Calculated properties

DFT (PBEsol) gives pyrochlore lanthanum hafnate (Fd-3m, cubic) a formation enthalpy of -3.6 eV atom⁻¹.